First-principles data

NTi, boron in an interstitial position, minimum-energy geometry along the jump path / DFT-r2SCAN (remark: a rival form or path lies close; not checked against measurements) / lowest principal value of the elastic dipole (positive if it expands the crystal): 10.9 eV / middle principal value of the elastic dipole (positive if it expands the crystal): 10.9 eV / highest principal value of the elastic dipole (positive if it expands the crystal): 26.8 eV
diamond cubic Si (Fd-3m), interstitial Mn, in its lowest form at each charge / DFT-r2SCAN / lowest principal value of the elastic dipole (positive if it expands the crystal) (charge +1, Fermi level at the valence band top): 3.0 eV / middle principal value of the elastic dipole (positive if it expands the crystal) (charge +1, Fermi level at the valence band top): 3.6 eV / highest principal value of the elastic dipole (positive if it expands the crystal) (charge +1, Fermi level at the valence band top): 3.6 eV
hcp Co (P63/mmc), Ni on Co's site / DFT-PBEsol (remark: the same calculation in RPBE missed its lab check) / lowest principal value of the elastic dipole (positive if it expands the crystal): -0.2 eV / middle principal value of the elastic dipole (positive if it expands the crystal): 0.2 eV / highest principal value of the elastic dipole (positive if it expands the crystal): 0.2 eV
4H-CSi, complex formed by a carbon monovacancy and boron replacing carbon, minimum-energy geometry along the jump path / DFT-HSE06 (remark: a rival form or path lies close; not checked against measurements) / lowest principal value of the elastic dipole (positive if it expands the crystal) (charge +1, Fermi level at the valence band top): 4.1 eV / middle principal value of the elastic dipole (positive if it expands the crystal) (charge +1, Fermi level at the valence band top): 4.9 eV / highest principal value of the elastic dipole (positive if it expands the crystal) (charge +1, Fermi level at the valence band top): 8.5 eV
HfZrO4 (Pc), Ag on Hf's site, an ordered alloy, in its lowest form at each charge / DFT-r2SCAN (remark: the supercell may bias an open shell's anisotropy; not checked against measurements) / lowest principal value of the elastic dipole (positive if it expands the crystal) (charge -2, Fermi level at the valence band top): 3.7 eV / middle principal value of the elastic dipole (positive if it expands the crystal) (charge -2, Fermi level at the valence band top): 8.5 eV / highest principal value of the elastic dipole (positive if it expands the crystal) (charge -2, Fermi level at the valence band top): 13.7 eV
alpha-quartz O2Si (#154), complex formed by phosphorus replacing silicon and carbon replacing silicon, global-minimum configuration found for each charge state / DFT-r2SCAN (remark: not checked against measurements) / lowest principal value of the elastic dipole (positive if it expands the crystal) (charge +1, Fermi level at the valence band top): -9.6 eV / middle principal value of the elastic dipole (positive if it expands the crystal) (charge +1, Fermi level at the valence band top): -7.2 eV / highest principal value of the elastic dipole (positive if it expands the crystal) (charge +1, Fermi level at the valence band top): 0.4 eV
alpha-MoSi2 (I4/mmm), W on Mo's site / DFT-r2SCAN (remark: not checked against measurements) / lowest principal value of the elastic dipole (positive if it expands the crystal): -0.1 eV / middle principal value of the elastic dipole (positive if it expands the crystal): 0.4 eV / highest principal value of the elastic dipole (positive if it expands the crystal): 0.4 eV
tetragonal HfO4Si (#141), oxygen monovacancy, global-minimum configuration found for each charge state / DD-r2SCAN (remark: not checked against measurements) / lowest principal value of the elastic dipole (positive if it expands the crystal) (charge +2, Fermi level at the valence band top): -5.3 eV / middle principal value of the elastic dipole (positive if it expands the crystal) (charge +2, Fermi level at the valence band top): 1.8 eV / highest principal value of the elastic dipole (positive if it expands the crystal) (charge +2, Fermi level at the valence band top): 12.6 eV
wurtzite AlN (P63mc), O on N's site next to interstitial H, in its lowest form at each charge / DD-r2SCAN (remark: the pair may not be bound; not checked against measurements) / lowest principal value of the elastic dipole (positive if it expands the crystal) (charge +2, Fermi level at the valence band top): -0.7 eV / middle principal value of the elastic dipole (positive if it expands the crystal) (charge +2, Fermi level at the valence band top): 0.6 eV / highest principal value of the elastic dipole (positive if it expands the crystal) (charge +2, Fermi level at the valence band top): 17.7 eV
OZn, arsenic replacing oxygen, global-minimum configuration found for each charge state / DD-r2SCAN (remark: not checked against measurements) / lowest principal value of the elastic dipole (positive if it expands the crystal) (charge -1, Fermi level at the valence band top): 15.2 eV / middle principal value of the elastic dipole (positive if it expands the crystal) (charge -1, Fermi level at the valence band top): 15.2 eV / highest principal value of the elastic dipole (positive if it expands the crystal) (charge -1, Fermi level at the valence band top): 15.9 eV
B31 NiSi, germanium replacing nickel / RPBE (remark: not checked against measurements) / lowest principal value of the elastic dipole (positive if it expands the crystal): 7.3 eV / middle principal value of the elastic dipole (positive if it expands the crystal): 9.9 eV / highest principal value of the elastic dipole (positive if it expands the crystal): 13.8 eV
beta-Ga2O3 (#12), oxygen interstitial, global-minimum configuration found for each charge state / DFT-HSE06 (remark: not checked against measurements) / lowest principal value of the elastic dipole (positive if it expands the crystal) (charge 0): 5.0 eV / middle principal value of the elastic dipole (positive if it expands the crystal) (charge 0): 10.1 eV / highest principal value of the elastic dipole (positive if it expands the crystal) (charge 0): 15.9 eV